{"formula": "Ag2MnCO2F6", "sg": "P-1", "xc": "HSE06", "calculated smallest valence-to-conduction band separation at the same k-point [eV]": 3.58}
{"formula": "GdZrO4", "sg": "P-1", "xc": "r2SCAN", "calculated smallest valence-to-conduction band separation at the same k-point [eV]": 0.84}
{"formula": "Mn3AgAsTe2", "sg": "Imm2", "xc": "HSE06", "calculated smallest valence-to-conduction band separation at the same k-point [eV]": 1.18, "calculated E_gap with SO coupling [eV]": 0.91}
{"formula": "Cd3IrO6", "sg": "R3", "xc": "HSE06", "calculated smallest valence-to-conduction band separation at the same k-point [eV]": 1.78}
{"formula": "Na2NiCoO4", "sg": "Imma", "xc": "HSE06", "calculated smallest valence-to-conduction band separation at the same k-point [eV]": 1.54}
{"formula": "Bi4O5S", "sg": "P-1", "xc": "r²SCAN+rVV10", "calculated smallest valence-to-conduction band separation at the same k-point [eV]": 2.02}
{"formula": "carbon dioxide", "sg": "P212121", "xc": "HSE06", "calculated smallest valence-to-conduction band separation at the same k-point [eV]": 6.53}
{"formula": "K3Na(SeS)(CO3)", "sg": "P31m", "xc": "HSE06", "calculated smallest valence-to-conduction band separation at the same k-point [eV]": 2.89, "calculated E_gap with SO coupling [eV]": 2.80}
{"formula": "SrCaGe2O6", "sg": "Pmn21", "xc": "HSE06", "calculated smallest valence-to-conduction band separation at the same k-point [eV]": 3.03, "calculated E_gap with SO coupling [eV]": 3.03}
{"formula": "Mo4Sb2Te11", "sg": "R3", "xc": "HSE06", "calculated smallest valence-to-conduction band separation at the same k-point [eV]": 1.39, "calculated E_gap with SO coupling [eV]": 0.92}
{"formula": "Ag2(BF4)F2", "sg": "Pm", "xc": "r²SCANh", "calculated smallest valence-to-conduction band separation at the same k-point [eV]": 1.06, "mass per unit volume [g cm⁻³]": 3.96}
{"formula": "CaZn3O4", "sg": "Cm", "xc": "HSE06", "calculated smallest valence-to-conduction band separation at the same k-point [eV]": 3.03}
{"formula": "Cs2LiAlF6", "sg": "Fm-3m", "xc": "HSE06", "calculated smallest valence-to-conduction band separation at the same k-point [eV]": 9.40}
{"formula": "CaHg3As6O18Br2", "sg": "P-1", "xc": "HSE06", "calculated smallest valence-to-conduction band separation at the same k-point [eV]": 2.18}
{"formula": "sinhalite (MgAlBO4)", "xc": "HSE06", "calculated smallest valence-to-conduction band separation at the same k-point [eV]": 8.44}
{"formula": "K4FeTe3", "sg": "P1", "xc": "HSE06", "calculated smallest valence-to-conduction band separation at the same k-point [eV]": 2.13, "mass per unit volume [g cm⁻³]": 3.18}